Simulation summary

| Formula | Space group | System | Theory | Remark | Result |
|---|---|---|---|---|---|
| bond scission of adsorbed CH₂C(C)OH that gives CHC(C)OH* and H* on copper (111) | - | - | harmonic transition-state theory on rev-vdW-DF2 | this method missed its lab check on barriers | lg(k_fwd/s⁻¹) at 200 °C -0.9; lg(k_fwd/s⁻¹) at 300 °C 1.4; lg(k_fwd/s⁻¹) at 400 °C 3.1; log₁₀(k_−1/s⁻¹), reverse step, per site with θ = 1 for each reacting adsorbate, T = 300 °C 7.5 |
| proton dissociation step [Cu(C₃H₄N₂)(H₂O)₄]^2+ <=> [Cu(C₃H₄N₂)(OH)(H₂O)₃]^+ + H^+ in water | - | ligand, in any protonation state: imidazole | r²SCAN-D4/SMD//B3LYP-D4 with 12 explicit outer waters | the same calculation in ωB97M-V/SMD missed its lab check; the method's mean absolute error on like measurements is 2.6 log units | ionisation constant pKa at 25 °C 3.5 |
| electron-induced ion-pair dissociation of gaseous Co(CO)(NO)(PH₃) into CO⁺ and Co(NO)(PH₃)⁻ | - | - | B2GP-PLYP-D3(BJ)//ωB97X-D3(BJ) | not checked against measurements; an electronic state is unsure | minimum energy thermochemically required for the reaction at 0 K 15.45 eV |
| gaseous WF5(OH)⁺ | - | doublet, cation of: pentafluoro(hydroxo)tungsten | ωB97X-D3(BJ) | - | center-to-ligand d_min(W–F) 1.776 Å; longest center-to-ligand W–F distance 1.808 Å; W–O separation 2.247 Å; F-W-F bond angle (min.) 88 °; largest ∠F–W–F 164 °; smallest F–W–O valence angle 78 ° |
| bare Cu(111) as against amorphous HfO₂ with 6.7 × 10¹⁴ OH/cm² | - | initial uptake of (cyclopentadienyl)tris(dimethylamido)hafnium after the inhibitor (dimethylamino)trimethylsilane (100 Pa; a full layer wherever it stays), precursor at 10 Pa | transition-state theory on r²SCAN+rVV10 (no better than guessing on published processes) | this method missed its lab check on sticking probabilities; first steps on ideal surfaces, not a film's selectivity; one patch of a glass that a learned potential made; this approach missed its lab check on selectivity; uptake on Cu(111) may be too high; uptake on HfO2 is rough | decadic logarithm of the uptake rate ratio r(Cu(111))/r(HfO₂) at 150 °C 26.0; decadic logarithm of the uptake rate ratio r(Cu(111))/r(HfO₂) at 250 °C 23.0 |
| Cl in place of one Si atom 4.9 Å below the Ni/Si-terminated NiSi(111) surface | - | axes b < a < c | rev-vdW-DF2 | - | height of the chlorine atom over the uppermost atoms of the pristine surface -4.96 Å; off-centre displacement of the chlorine atom 0.15 Å; shortest Cl–Ni distance 2.26 Å; q_Bader(Cl) -0.51 e; maximum displacement of the host atoms 0.16 Å |
| β-phase Si₃N₄(0001) covered by 6.0 OH and 6.0 NH per nm² | - | reaction O-H* + Hf(MeCp)2Me(OMe) → O-Hf(MeCp)2Me* + MeOH (Hf(MeCp)2Me(OMe) = methoxo(methyl)bis(methylcyclopentadienyl)hafnium), 1.50 nm² cell | optB88-vdW//r²SCAN+rVV10 | not checked against measurements; the slab has a lower form | reaction energy with the products still adsorbed, referenced to the separated reactants -0.79 eV; energy of the separated products relative to the separated reactants -0.59 eV; net reaction energy with reactants and products at infinite separation and the surface annealed -0.69 eV; desorption energy of the gaseous by-product 0.20 eV |
| C | Fd3̄m | Mo_C defect, charge -1, 1 unpaired electron, no free-carrier scattering | r²SCAN + T-matrix and Boltzmann transport | this method missed its lab check on dopants that give free carriers; leaves out scattering by the defect's spin or reorientation; rough, as its electronic state depends on the k-points; the force constants are rough | lattice thermal conductivity at room temperature for a defect concentration of 1 × 10¹⁷ cm⁻³ 2310 W/(m·K); κ_ph (T = 300 K, n_def = 1 × 10¹⁸ cm⁻³) 2130 W/(m·K); κ_lat(300 K) at a defect concentration of 1×10¹⁹ cm⁻³ 1420 W/(m·K); lattice thermal conductivity at room temperature for a defect concentration of 1 × 10²⁰ cm⁻³ 457 W/(m·K) |
| transition state of the gas-phase ligand metathesis of WOCl₄ with AlH(CH₃)₂ yielding WH(O)Cl₃ and Al(CH₃)₂Cl | - | singlet path, step 2 of 2 | ωB97X-D3(BJ) | - | imaginary frequency magnitude 86 cm^-1; Hirshfeld fragment charge (first reactant) 0.03 e |
| Au vacancy on Al-terminated P21/m AuAl(001) | - | ideal cut, lowest-energy termination, cell with β = 92° | DFT (r2SCAN) | not checked against measurements; its lowest form is Au vacancy plus Al on Au's site plus Au on Al's site; a lower path may exist; may depend on the cell's size; may not be converged with the cell's size; this ideal face wouldn't be stable in equilibrium | Vineyard frequency prefactor, [010] crossing hop 83 THz; magnitude of the imaginary mode frequency at the saddle point for the hop across [010] 0.7 THz |
| amorphous SiO₂ surface with an OH density of 4.1 nm⁻² | - | etch step (*O)3SiF + HF(g) → (*O)2SiF2 + *OH (HF breaking the Si-O back bond, with a neighbouring group of the surface as the proton's relay), at a site where one Si atom starts bonded to F at 1.58, O at 1.60, O at 1.61, O at 1.63 Å, 1.45 nm² cell | RPBE//r²SCAN+rVV10 | r2SCAN+rVV10 missed its lab check on barriers; one patch of a glass that a learned potential made; one site of one small amorphous model; the reference surface relaxed to a lower form; the surface is metastable, as it has a lower form | activation barrier relative to the adsorbed state 0.97 eV; saddle-point energy relative to the separated reactants 0.80 eV; reverse activation barrier, E_a,rev 2.17 eV |
| Cu₂Al₃ | P3̄m1 | carbon displaced off-center from the copper lattice site | DFT (r2SCAN) | not checked against measurements; may depend on the cell's size | defect formation energy relative to the lowest-energy C site at the Cu-rich limit where a native defect becomes spontaneous 0.00 eV; defect formation energy relative to the lowest-energy C site at the Al-rich limit where a native defect becomes spontaneous 0.00 eV; formation energy relative to the most stable C site, at the midpoint of the chemical potential range 0.00 eV |
| hydroxylated m-HfO₂(1̄11), OH_t = 2.3 nm⁻² and OH_br = 2.3 nm⁻² (t = terminal, br = bridging) | - | reaction O-Hf(C5H5)(NMe2)2* + H2O → O-Hf(C5H5)(NMe2)(OH)* + HNMe2 (co-reactant's ligand exchange; following O-H* + HfCp(NMe2)3 → O-Hf(C5H5)(NMe2)2* + HNMe2; the grafted Hf is bonded to two O of the surface), 1.31 nm² cell | HSE06-D3(BJ)//r²SCAN+rVV10 | not checked against measurements; includes a rearrangement after desorption | desorption energy of the gaseous product -1.04 eV |
| isolated In atom on defective free-standing ML 1T-TiS₂ (one V_S, upper S sublayer) | - | at the transition state for passing through | r²SCAN+rVV10 | - | h above the central plane of the sheet -2.27 Å; q_Bader(In) 1.11 e; Hirshfeld moment on In 0.24 μB; total spin moment M_tot 3 μB; closest In–S distance 2.40 Å; energy penalty for distorting the sheet 3.80 eV |
| diamond cubic Si | Fd3̄m | nearest-neighbor N_Si–Nᵢ pair, charge 0, C2 symmetry, local vibrational mode: the 2nd highest of 4, shared by the defect's N and N | DFT (r2SCAN) | - | harmonic wavenumber 781 cm^-1; vibrational wavenumber in the harmonic approximation using a cell with 64 sites and a single k point 774 cm^-1; harmonic frequency with ¹⁵N substituted for ¹⁴N at both N atoms of the defect 761 cm^-1; wavenumber ν̃ in the harmonic approximation (Si-30 replacing one Si-28 atom 1.77 Å away from the defect's N) 778 cm^-1 |
| gaseous AuCl(N2) | - | name: chloro(dinitrogen)gold | ωB97X-D3(BJ) | - | zero-point energy 0.248 eV; ω_min (harmonic) 82 cm^-1; maximum harmonic vibrational wavenumber 2476 cm^-1 |
| V_O + F near the interface of a-HfO₂ on a-InGa₃Zn₂O₈ | - | 5.8 Å into the amorphous HfO2 from interface 1 | hybrid DFT (HSE06) | one site in one model; a lower structure may be missing; not checked against measurements | reaction energy of passivation with F₂ as the atomic reservoir, E_F at midgap of amorphous InGa₃Zn₂O₈ (negative if exothermic) -2.85 eV; reaction energy of passivation by HF with release of 1/2 H₂, Fermi level at midgap of amorphous InGa₃Zn₂O₈ (negative = exothermic) 0.05 eV |
| amorphous-phase Ga₂O₃ | - | O atom (bonded to 3 Ga at 1.86 to 1.97 Å), defect-free, quenched sample 3 | DFT (r2SCAN) | such values missed their lab check; a learned potential made the glass | nuclear quadrupole coupling constant C_Q of ¹⁷O 5.93 MHz; η_Q 0.44 |
| gas-phase reaction SiH3(NMe2) + HF → SiH3F + HNMe2 | - | - | ωB97M(2)//PBE0-D3(BJ) | not checked against measurements; the barrier from the reactants' complex may be much higher | single-step enthalpy barrier at 298 K from separated reactants 4.9 kJ/mol |
| polar orthorhombic (Pca21) Hf0.5Zr0.5O2 with Ge on 6.25% of the cation sites | - | clamped to the polar phase's (111) plane at +2% biaxial strain, in its own lowest orientation, one quasi-random Hf15Zr15Ge2O64 cell | DFT (r2SCAN) | not checked against measurements | shortest edge length of the pseudo-cubic unit cell 5.066 Å; intermediate pseudo-cubic cell parameter 5.085 Å; length of the longest pseudocubic cell edge 5.354 Å |
| polar orthorhombic (Pca21) ZrO2 with Gd on 6.25% of the cation sites, Si on 3.12% of the cation sites and compensating vacancies on 1.56% of the O sites | - | stress-free, one quasi-random Zr29Gd2SiO63 cell, uniform polarization reversal through the tetragonal structure | HSE06 on r²SCAN+rVV10 geometries | 4f levels left out | computed energy band gap (at the transition state) 5.1 eV |
| free-standing (010) slab of monoclinic (P21/c) ZrO₂ with 6 cation layers | - | with 4 H2O taken up on each face per 27 Å² cell | HSE06 on r²SCAN+rVV10 geometries | not checked against measurements; some molecules are loosely bound and turn easily; sensitive to the arrangement of H; the k-mesh can miss a band edge | E_ea relative to the bulk conduction-band edge (mean of both sides) 2.41 eV |
| transition state of the gas-phase ligand exchange Ir(MeCp)(chd) + Al(CH3)3 → Ir(CH3)(chd) + Al(MeCp)(CH3)2 | - | singlet path, step 1 of 2; chd: 1,3-cyclohexadiene | ωB97X-D3(BJ) | - | iridium–carbon distance for the bond that the reaction cleaves 2.18 Å; MBO(Ir–C) for the bond broken during the reaction 1.39; aluminum–carbon distance for the bond that the reaction cleaves 2.00 Å; MBO(Al–C) for the bond broken during the reaction 0.93; d(Ir–C) for the bond formed by the reaction 2.73 Å; Mayer bond order (MBO) of the Ir–C bond created during the reaction 0.17 |
| α-AlF₃ (011̄2) surface with one additional AlF₃ unit on it | - | reaction Al* + 3 F* + 2 CH3SH(g) → AlF(SCH3)2(g) + 2 HF(g) at the added Al atom (originally bonded to 5 F), 1.92 nm² cell | HSE06-D3(BJ)//r²SCAN+rVV10 | r2SCAN+rVV10 missed its lab check on which materials etch | overall reaction energy per atom removed 4.49 eV |